DFT results

Q: What does AM05 give for VSbO5 (No. 6)?
A: The cell volume per atom is 12.7 A^3/atom.

Experimentally, CdAl2Se4 (tetragonal, chalcopyrite type, I-4) has a density of 4.54 g/cm³ (calculated from X-ray cell).
Q: What does DFT (r2SCAN) give for cadmium aluminum selenide (CdAl2Se4) (No. 5)?
A: The lattice parameter a is 8.232 Å, the b is 10.76 Å, the lattice constant c is 5.822 Å, the density is 4.392 g/cm3, the nearest-neighbor distance averaged over all atoms is 2.436 Å and the mean Al–neighbor distance (4 nearest neighbors) is 2.399 Å.

Q: What does LAK give for a neutral silicon monovacancy (V_Si) (site 3 of 5) in Si5C3 (No. 6) (silicon-rich, 32 atoms/cell) (remark: doubtful: it includes the strain energy of another functional's geometry)?
A: The defect formation enthalpy ΔH_f is -0.72 eV.

Task: estimate the rSCAN result for CaF2-type platinum dialuminide(110) surface (4.2 Å thick).
Answer: DOS near E_F (about ±0.2 eV) 0.770 states/eV per atom